Simulation summary

Compound & Space group & Case & Method & σ_true (tension, ε = 8.1%) [GPa] & σ_true (tension, ε = 8.8%) [GPa] & σ_true (tension, ε = 10%) [GPa] \\
\hline
copper & Fm-3m & ordered W-for-Cu substitution (1 per 16 Cu sites), neutral Im-3m Cu15W cell, [110] uniaxial tensile loading, all other stresses relaxed to zero & GGA-PBEsol & 4.75 & 4.44 & 3.52 \\